According to PBEsol, the band of the bend of OH bonded to Si (mixed with the motion of the slab's own bonds; the higher in wavenumber of 2 such; one mode per cell) at the reacting site before the step O-H* + SiPh(OMe)3 → O-SiPh(OMe)2* + MeOH on amorphous SiO$_{2}$ surface model (OH coverage = 4.1 nm⁻²) (1.5 nm² per periodic cell) (remark: such values missed their lab check in r2SCAN+rVV10; one small patch, and a learned potential made the glass; less sure, as it couples to atoms that were held) has a harmonic wavenumber of 852 cm-1.